First-principles data

Crystal & Space group & System & Functional & Remark & Result & experiment \\
\hline
SrScAgSSe$_2$ & Cmcm & - & HSE & - & mean atomic volume 23.0 Å^3/atom & - \\
Ga$_2$AlBAs$_4$ & Cm & - & r²SCAN-L & - & calculated largest gap near E$_F$ 0.723 eV; calculated electronic gap between occupied and empty levels 0.723 eV & - \\
Zr$_3$FeN & Cmcm & (110) face, film thickness 6.2 Å & HSE & - & calculated E$_g$ 0.00 eV & - \\
cubic Laves phase ZrCo$_2$ & - & tantalum substituting for zirconium, 1/8 substitution & r²SCAN & - & lattice parameter a 6.818 Å; mean dopant–neighbour distance over the 16 closest atoms 2.826 Å; relative change in mean atomic volume -0.936 % & - \\
β-ZnP2 & P21/c & Ni substituting for P (site 3 of 4), 1 in 16 & MACE-MPA-0 (machine-learned potential) & - & substitution energy E$_{sub}$ 1.68 eV & - \\
Zr2BN & Cmcm & (001) surface, 9.5 Å film & BEEF-vdW & doubtful: it includes the strain energy of another functional's geometry & surface energy per unit area 2.53 J/m^2 & - \\
GeSiN$_2$O & Pc & selenium substituting for oxygen (next to 1 Ge and 1 Si), 1/8 substitution & SevenNet-0+D3(BJ) (machine-learned potential) & - & substitution energy E$_{sub}$ 4.64 eV & - \\
ordered Sn$_{0.25}$Ge$_{0.75}$O$_2$ & C2 & aluminum substituting for germanium (site 2 of 2), 1/6 substitution & MVS & - & total magnetic moment per cell 1.001 μB; maximum atom-resolved spin moment 0.285 μB & - \\
Sn$_3$Sb$_4$ & P$\bar{4}$3m & neutral missing tin atom, 28 atoms/cell & Hartree-Fock & doubtful: the moment doesn't fit the electron count, so bands are partly filled on this k-mesh & total magnetic moment per cell 1 μB; maximum atom-resolved spin moment 0.156 μB & - \\
Ba$_2$Mg$_2$Sb$_2$O & P6$_3$/mmc & - & HSE & - & calculated largest gap near E$_F$ 1.385 eV; calculated electronic gap between occupied and empty levels 1.385 eV & - \\
Zr$_4$Cr$_2$Ti$_5$Mn & Amm2 & - & GGA-PBEsol & - & average distance from Ti to its 12 nearest neighbors 2.861 Å & - \\
CoPt$_3$Ni$_2$ & Cmmm & (010) face, film thickness 5.7 Å & GAM & - & average DOS within approximately ±0.2 eV of the Fermi level 1.391 states/eV per atom; spin polarization P close to the Fermi level -78.39 %; maximum atom-resolved spin moment 2.196 μB & - \\
Sc$_5$Ir$_4$Ga & P4/mmm & - & r²SCAN+SOC & - & calculated E$_g$ 0.00 eV & - \\
MgWRh$_2$ & P4/mmm & (110) face, film thickness 10.1 Å & HISS & - & work function φ 4.48 eV & - \\
Cu$_2$TiF$_6$ & P$\bar{3}$1m & - & MS1 & - & mean atomic volume 12.1 Å^3/atom & - \\
Cr$_2$C & I4/mcm & - & LDA & - & average DOS within approximately ±0.4 eV of the Fermi level 0.893 states/eV per atom & - \\
YCuAs$_2$ & C2/m & neutral copper-on-yttrium antisite defect, 32 atoms/cell & r²SCAN & - & average outward movement of the atoms coordinating the defect site -0.008 Å; maximum host-atom displacement Δr$_{max}$ 0.164 Å & - \\
Na3LiI4 & Cmmm & Pb substituting for Na (site 2 of 2), 1 in 12 & GW (G0W0 from r²SCAN) & - & calculated largest gap near E$_F$ 2.996 eV; calculated electronic gap between occupied and empty levels 2.130 eV & - \\
SrPt$_2$In$_3$ & Cmcm & - & GGA-PBEsol & - & average DOS within approximately ±0.4 eV of the Fermi level 0.347 states/eV per atom; G$_{VRH}$ 32.92 GPa; Hill Young's modulus E$_H$ 86.91 GPa; ν$_{VRH}$ 0.320; longitudinal wave velocity of the polycrystalline aggregate 3.458 km s⁻¹; polycrystalline transverse sound velocity 1.780 km s⁻¹ & - \\
W3P & C2 & Te substituting for P, 1 in 8 & HSE & - & substitution energy E$_{sub}$ 4.73 eV & - \\
Zn$_4$In$_2$AsPN$_8$ & Pm & - & r²SCANh & - & calculated E$_g$ 2.40 eV & - \\
M-type GdTaO$_4$ & C2/c & lanthanum substituting for gadolinium, 1/4 substitution & r²SCAN & - & total magnetic moment per cell 21 μB; maximum atom-resolved spin moment 6.934 μB & - \\
La$_3$Ga$_4$Cl & I4/mcm & fluorine substituting for chlorine, 1/4 substitution & GGA-PBEsol & - & substitution energy E$_{sub}$ -1.30 eV & - \\
Ba$_6$In$_2$O & P2$_1$/c & neutral missing barium atom (site 2 of 3), 36 atoms/cell & r²SCAN & - & maximum host-atom displacement Δr$_{max}$ 1.191 Å & - \\
Ti$_2$V$_3$Si$_4$ & P2$_1$/c & (010) face, film thickness 12.8 Å & vdW-DF3-opt2 & doubtful: it includes the strain energy of another functional's geometry & surface energy per unit area 2.77 J/m^2 & - \\
Pb$_2$CdSTe$_2$ & P$\bar{3}$m1 & (11$\bar{2}$0) face, film thickness 8.7 Å & HSEsol & - & calculated minimum direct energy gap 1.833 eV & - \\
TaRhSi & Pnma & - & TPSS & - & average DOS within approximately ±0.4 eV of the Fermi level 0.343 states/eV per atom & - \\
Ga4AlAs5 & Cm & - & r²SCAN & - & lattice parameter a 6.943 Å; b-axis length 20.05 Å; lattice constant c 4.009 Å & - \\
Be$_6$CdHgS$_8$ & F$\bar{4}$3m & - & PBEsol+D3(BJ) & - & reciprocal of the direction-averaged inverse hole effective mass 0.523 m_e & - \\
CuInSTe & Cc & - & PET-MAD-S 1.6 (machine-learned potential) & - & G$_{VRH}$ 22.52 GPa; Hill Young's modulus E$_H$ 59.69 GPa; ν$_{VRH}$ 0.326; longitudinal wave velocity of the polycrystalline aggregate 3.965 km s⁻¹; polycrystalline transverse sound velocity 2.016 km s⁻¹; Debye characteristic temperature from elastic data 229.0 K & - \\
chalcopyrite CuInSe2 & I-42d & - & HISS & - & calculated largest gap near E$_F$ 1.207 eV; calculated electronic gap between occupied and empty levels 1.207 eV & band gap = 1.01 eV (tetragonal, direct) \\
La$_2$ScIr$_4$Sb$_3$ & C222 & - & r²SCAN-L & - & average DOS within approximately ±0.4 eV of the Fermi level 0.632 states/eV per atom & - \\